Computed values

amorphous form of InGaZnO₄, O atom (bonded to 1 In, 1 Ga and 2 Zn; 3.70 Å from the defect) at interstitial H (charge -1; as a hydroxyl; nearest metals Ga at 2.3 Å, Ga at 2.4 Å, Zn at 2.4 Å, In at 2.6 Å and Zn at 2.7 Å)
functional: DFT-r2SCAN
remark: such values missed their lab check; a learned potential made the glass; it may ionize in a larger cell; metals trap two of the electrons, and in HSE06 such forms are almost never as stable as charge +1; includes a lasting rearrangement of the glass
C_Q (e²qQ/h) of ¹⁷O: 1.77 MHz
electric field gradient asymmetry parameter: 0.44

amorphous In-Ga-O with In:Ga = 1:5, O atom (bonded to 3 Ga; 2.69 Å from the defect) at an O vacancy (charge 0; the missing O was bonded to 3 Ga; nearest metals Ga at 1.5 Å, Ga at 1.8 Å, Ga at 2.1 Å, Ga at 3.2 Å and Ga at 3.5 Å)
functional: DFT-r2SCAN
remark: such values missed their lab check; a learned potential made the glass
C_Q (e²qQ/h) of ¹⁷O: 5.03 MHz
electric field gradient asymmetry parameter: 0.23

amorphous In-Zn-O with In:Zn = 2:1, O atom (bonded to 3 In and 1 Zn at 2.03 to 2.24 Å), sample 2, generated by quenching, no defect introduced
functional: r²SCAN with semicore states
remark: such values missed their lab check; a learned potential made the glass
C_Q (e²qQ/h) of ¹⁷O: -1.87 MHz

amorphous In-Ga-Zn oxide (In:Ga:Zn = 1:3:2), O atom (of a hydroxyl; neighbours Zn at 2.08 Å (which has 5 O), In at 2.27 Å (6 O), In at 2.32 Å (6 O); H at 0.971 Å; 0.97 Å from the defect) at interstitial H (charge +1; as a hydroxyl; nearest metals Zn at 2.4 Å, In at 2.5 Å, In at 2.8 Å, Ga at 2.9 Å and Zn at 2.9 Å)
functional: DFT-r2SCAN
remark: such values missed their lab check; a learned potential made the glass
C_Q (e²qQ/h) of ¹⁷O: -5.87 MHz
electric field gradient asymmetry parameter: 0.31

amorphous In-Ga-Zn oxide (In:Ga:Zn = 2:3:1), O atom (bonded to 1 In, 2 Ga and 1 Zn; 3.75 Å from the defect) at interstitial H (charge -1; as H on metal; nearest metals Zn at 1.6 Å, Ga at 2.6 Å, Ga at 2.7 Å, Ga at 3.1 Å and Ga at 3.1 Å)
functional: HSE06 on r²SCAN geometries
remark: such values missed their lab check; a learned potential made the glass; usually not the lowest form at this charge; the sign means little, as η is near 1
C_Q (e²qQ/h) of ¹⁷O: -3.46 MHz

amorphous In-Zn oxide (In:Zn = 5:1), O atom (bonded to 3 In; 3.67 Å from the defect) at an O vacancy (charge 0; the missing O was bonded to 4 In; nearest metals In at 2.1 Å, In at 2.2 Å, In at 2.6 Å, In at 2.7 Å and Zn at 3.3 Å)
functional: HSE06 on r²SCAN geometries
remark: such values missed their lab check; a learned potential made the glass; the structure isn't a minimum in HSE06
C_Q (e²qQ/h) of ¹⁷O: 5.64 MHz

amorphous In-Ga-O with In:Ga = 1:1, O atom (of a hydroxyl; neighbours Ga at 1.85 Å (which has 4 O), In at 2.14 Å (3 O); H at 0.992 Å; 0.99 Å from the defect) at interstitial H (charge -1; as a hydroxyl; nearest metals Ga at 2.3 Å, In at 2.5 Å, In at 2.8 Å, In at 3.1 Å and In at 3.4 Å)
functional: HSE06 on r²SCAN geometries
remark: such values missed their lab check; a learned potential made the glass; metals trap two of the electrons, and in HSE06 such forms are almost never as stable as charge +1; includes a lasting rearrangement of the glass
C_Q (e²qQ/h) of ¹⁷O: 7.09 MHz
electric field gradient asymmetry parameter: 0.54

a-InGaZnO (In:Ga:Zn = 3:1:2), O atom (bonded to 1 Ga and 3 Zn; to 1 Ga and 2 Zn without the defect; 3.69 Å from the defect) at an O vacancy holding one H (charge +1; as H on metal; the missing O was bonded to 1 In and 3 Zn; nearest metals Zn at 2.0 Å, In at 2.1 Å, Zn at 2.4 Å, Zn at 2.5 Å and Zn at 3.4 Å)
functional: HSE06 on r²SCAN geometries
remark: such values missed their lab check; a learned potential made the glass
C_Q (e²qQ/h) of ¹⁷O: 5.29 MHz

amorphous In-Zn oxide (In:Zn = 1:5), O atom (bonded to 2 In and 2 Zn; 2.88 Å from the defect) at an O vacancy holding one H (charge -1; as H on metal; the missing O was bonded to 3 In; nearest metals In at 2.1 Å, In at 2.1 Å, In at 2.3 Å, In at 3.5 Å and Zn at 3.5 Å)
functional: DFT-r2SCAN
remark: such values missed their lab check; a learned potential made the glass; it may ionize in a larger cell; metals trap two of the electrons, and in HSE06 such forms are almost never as stable as charge +1
C_Q (e²qQ/h) of ¹⁷O: -2.81 MHz
electric field gradient asymmetry parameter: 0.04

amorphous In-Ga-Zn oxide (In:Ga:Zn = 3:1:1), O atom (bonded to 2 In and 1 Zn at 1.92 to 2.17 Å), defect-free, quenched sample 1
functional: DFT-r2SCAN
remark: such values missed their lab check; a learned potential made the glass; the sign means little, as η is near 1
C_Q (e²qQ/h) of ¹⁷O: -2.63 MHz
electric field gradient asymmetry parameter: 0.90

amorphous In-Ga-Zn oxide (In:Ga:Zn = 2:1:1), O atom (bonded to 3 In at 2.02 to 2.12 Å), defect-free, quenched sample 6
functional: HSE06 on r²SCAN geometries
remark: such values missed their lab check; a learned potential made the glass
C_Q (e²qQ/h) of ¹⁷O: 3.29 MHz

amorphous In-Ga oxide (In:Ga = 3:1), O atom (bonded to 3 In; 3.41 Å from the defect) at interstitial H (charge -1; as a hydroxyl; nearest metals In at 2.5 Å, In at 2.7 Å, In at 2.7 Å, In at 2.7 Å and In at 2.8 Å)
functional: LAK on r²SCAN geometries
remark: such values missed their lab check; a learned potential made the glass; it may ionize in a larger cell; metals trap two of the electrons, and in HSE06 such forms are almost never as stable as charge +1
C_Q (e²qQ/h) of ¹⁷O: 6.10 MHz

a-InGaZnO (In:Ga:Zn = 1:2:1), O atom (bonded to 1 In and 2 Ga; 2.67 Å from the defect) at an O vacancy holding one H (charge -1; as H on metal; the missing O was bonded to 1 In, 2 Ga and 1 Zn; nearest metals Ga at 1.6 Å, In at 1.8 Å, Ga at 2.1 Å, Zn at 2.6 Å and Zn at 3.6 Å)
functional: LAK on r²SCAN geometries
remark: such values missed their lab check; a learned potential made the glass; metals trap two of the electrons, and in HSE06 such forms are almost never as stable as charge +1
C_Q (e²qQ/h) of ¹⁷O: 5.64 MHz

a-InGaZnO (In:Ga:Zn = 1:3:6), O atom (bonded to 1 Ga and 2 Zn; to 1 In and 3 Zn without the defect; 2.60 Å from the defect) at interstitial H (charge -1; as a hydroxyl; nearest metals Zn at 2.4 Å, Ga at 2.4 Å, Zn at 2.6 Å, Ga at 2.9 Å and Zn at 3.2 Å)
functional: LAK on r²SCAN geometries
remark: such values missed their lab check; a learned potential made the glass; it may ionize in a larger cell; metals trap two of the electrons, and in HSE06 such forms are almost never as stable as charge +1; the sign means little, as η is near 1
C_Q (e²qQ/h) of ¹⁷O: 3.16 MHz

amorphous Ga-Zn-O with Ga:Zn = 2:1, O atom (bonded to 2 Ga and 1 Zn; 3.09 Å from the defect) at an O vacancy holding one H (charge +1; as H on metal; the missing O was bonded to 2 Ga and 2 Zn; nearest metals Ga at 1.8 Å, Zn at 2.1 Å, Ga at 2.4 Å, Zn at 2.6 Å and Ga at 3.4 Å)
functional: HSE06 on r²SCAN geometries
remark: such values missed their lab check; a learned potential made the glass
C_Q (e²qQ/h) of ¹⁷O: 5.55 MHz

a-InGaZnO (In:Ga:Zn = 2:1:3), O atom (bonded to 1 In, 1 Ga and 1 Zn; 3.83 Å from the defect) at interstitial H (charge -1; as a hydroxyl; nearest metals Zn at 2.4 Å, Zn at 2.6 Å, In at 2.7 Å, In at 2.7 Å and Zn at 2.8 Å)
functional: LAK on r²SCAN geometries
remark: such values missed their lab check; a learned potential made the glass; it may ionize in a larger cell; metals trap two of the electrons, and in HSE06 such forms are almost never as stable as charge +1; includes a lasting rearrangement of the glass
C_Q (e²qQ/h) of ¹⁷O: 4.11 MHz

amorphous In-Zn-O with In:Zn = 1:3, O atom (bonded to 4 Zn; 3.94 Å from the defect) at interstitial H (charge +1; as a hydroxyl; nearest metals Zn at 2.4 Å, Zn at 2.5 Å, Zn at 2.5 Å, Zn at 2.5 Å and In at 2.6 Å)
functional: HSE06 on r²SCAN geometries
remark: such values missed their lab check; a learned potential made the glass
C_Q (e²qQ/h) of ¹⁷O: -2.11 MHz

a-InGaZnO (In:Ga:Zn = 1:4:1), O atom (bonded to 4 Ga at 1.95 to 2.08 Å), sample 2, generated by quenching, no defect introduced
functional: r²SCAN with semicore states
remark: such values missed their lab check; a learned potential made the glass
C_Q (e²qQ/h) of ¹⁷O: 2.44 MHz

a-InGaZnO (In:Ga:Zn = 5:1:3), O atom (bonded to 1 In, 2 Ga and 1 Zn; 2.63 Å from the defect) at an O vacancy holding one H (charge +1; as H on metal; the missing O was bonded to 3 In and 1 Zn; nearest metals Zn at 1.8 Å, In at 2.2 Å, In at 2.3 Å, In at 2.5 Å and In at 3.6 Å)
functional: HSE06 on r²SCAN geometries
remark: such values missed their lab check; a learned potential made the glass
C_Q (e²qQ/h) of ¹⁷O: 2.89 MHz

a-InGaZnO (In:Ga:Zn = 2:2:1), O atom (bonded to 2 Ga and 1 Zn; 3.46 Å from the defect) at interstitial H (charge +1; as a hydroxyl; nearest metals Zn at 2.3 Å, In at 2.5 Å, Zn at 2.6 Å, In at 2.6 Å and In at 2.8 Å)
functional: LAK on r²SCAN geometries
remark: such values missed their lab check; a learned potential made the glass
C_Q (e²qQ/h) of ¹⁷O: 4.76 MHz

a-InGaZnO (In:Ga:Zn = 1:1:2), O atom (bonded to 4 In; 3.65 Å from the defect) at an O vacancy (charge 0; the missing O was bonded to 2 In and 2 Zn; nearest metals Zn at 1.7 Å, In at 1.7 Å, In at 2.3 Å, Zn at 3.0 Å and Ga at 3.5 Å)
functional: LAK on r²SCAN geometries
remark: such values missed their lab check; a learned potential made the glass; the structure isn't a minimum in HSE06
C_Q (e²qQ/h) of ¹⁷O: -2.33 MHz

amorphous Ga-Zn-O with Ga:Zn = 1:5, O atom (bonded to 1 Ga and 2 Zn; 3.77 Å from the defect) at interstitial H (charge -1; as a hydroxyl; nearest metals Zn at 2.4 Å, Zn at 2.4 Å, Zn at 2.6 Å, Zn at 2.6 Å and Zn at 2.7 Å)
functional: HSE06 on r²SCAN geometries
remark: such values missed their lab check; a learned potential made the glass; metals trap two of the electrons, and in HSE06 such forms are almost never as stable as charge +1; includes a lasting rearrangement of the glass
C_Q (e²qQ/h) of ¹⁷O: 4.86 MHz

a-InGaZnO (In:Ga:Zn = 10:1:1), O atom (bonded to 4 In; 3.84 Å from the defect) at interstitial H (charge +1; as a hydroxyl; nearest metals In at 2.6 Å, In at 2.6 Å, Ga at 2.7 Å, In at 3.1 Å and Zn at 3.2 Å)
functional: LAK on r²SCAN geometries
remark: such values missed their lab check; a learned potential made the glass
C_Q (e²qQ/h) of ¹⁷O: 1.18 MHz

a-InGaZnO (In:Ga:Zn = 3:2:1), O atom (bonded to 2 In, 1 Ga and 1 Zn; 2.83 Å from the defect) at an O vacancy holding two H (charge +2; as one H on metal and a hydroxyl; the missing O was bonded to 2 In and 1 Zn; nearest metals In at 1.9 Å, Zn at 2.3 Å, In at 2.6 Å, Ga at 2.9 Å and Ga at 3.3 Å)
functional: DFT-r2SCAN
remark: such values missed their lab check; a learned potential made the glass
C_Q (e²qQ/h) of ¹⁷O: 2.19 MHz
electric field gradient asymmetry parameter: 0.60